DFT results

Compound & System & Functional & Remark & O K-edge XAS peak cross-section (1st of 5 peaks) [Mb] & Cross section at the 2nd of 5 maxima in the O K-edge NEXAFS [Mb] & O K-edge absorption cross section at the 3rd of 5 peaks [Mb] & O K-edge XAS peak cross-section (peak 4 of 5) [Mb] & O K-edge XAS peak cross-section (peak 5 of 5) [Mb] \\
\hline
amorphous InGaZnO$_4$ (a-InGaZnO$_4$) & O atom (neighbours Ga at 1.85 Å (which has 4 O), In at 2.19 Å (6 O), In at 2.23 Å (6 O), In at 2.63 Å (6 O); 3.93 Å from the defect) at an O vacancy (charge +2; the missing O was bonded to 2 Ga and 1 Zn; nearest metals Ga at 2.3 Å, Zn at 2.4 Å, Ga at 2.4 Å, Ga at 3.1 Å and In at 3.5 Å), spectrum broadened by 1 eV, photon energies calibrated using the experimental ZnO peak & r2SCAN with half a core hole & not checked against measurements; a learned potential made the glass & 1.17 & 0.93 & 0.99 & 0.68 & 0.44 \\